DFT results

r2SCAN run on TiTaN2 (space group I41/amd), Na on Ta's site, an ordered alloy finished: Bader charge on Na = 0.81 e, Na site moment, m(Na) = 0 μB, relaxation volume = 1.1 Å³, minimum Na-N distance = 2.22 Å
ωB97M-V/SMD//B3LYP-D4 run on reaction Si(OH)₂F-OH + H₃PO₄ + H₃O⁺ (Si–O cleavage, aq), with 3 extra water molecules treated explicitly, 1 mol L⁻¹ preassembled etchant, via an associative pathway (remark: this method missed its lab check) finished: electronic energy of the reactant complex relative to the isolated reactants = -56.4 kJ/mol, electronic energy of TS1 (Si–O bond formation) relative to the isolated reactants = -34.0 kJ/mol, electronic energy of intermediate 1 (adduct) referenced to the infinitely separated reactants = -50.6 kJ/mol, electronic energy of the second transition state (hydrogen transfer) with respect to the isolated reactants = -28.0 kJ/mol, INT2 (adduct) electronic energy relative to infinitely separated reactants = -35.8 kJ/mol, Eel(INT3, adduct) − Eel(separated reactants) = -37.3 kJ/mol